DFT results

Task: estimate the DFT-LDA result for Be3 Cu1 (C2/m).
Answer: lattice constant a 7.848 Å, lattice constant b 2.663 Å and lattice constant c 7.101 Å